DFT results

With DFT (LDA), we obtain for a sheet of CuTe a WF of 4.5 eV.
With DFT (LDA), we obtain for PtNiSiGe(100) (P2₁, #4) (film thickness 10.8 Å) a near-Fermi-level density of states (DOS, window half-width ≈ 0.2 eV) of 0.392 states/eV per atom.